First-principles data

| formula | symmetry | system | method | result |
|---|---|---|---|---|
| Rh-Zn-In compound Rh2ZnIn | No. 123 | +2% equibiaxial strain in (110) | LDA | density of electronic states g(E) within roughly 0.2 eV on either side of the Fermi level 0.345 states/eV per atom; average electron speed at the Fermi level 5.775 10⁵ m/s; E(ε) − E(0) 12.34 meV per atom; mean in-plane normal stress in the tension-positive convention 6.421 GPa |
| Cu-Sn compound Cu3Sn4 | No. 12 | under +2.25% shear between [100] and [010] | LDA | density of electronic states g(E) within roughly 0.2 eV on either side of the Fermi level 0.336 states/eV per atom; E(ε) − E(0) 1.182 meV per atom; shear component of the stress tensor 0.859 GPa |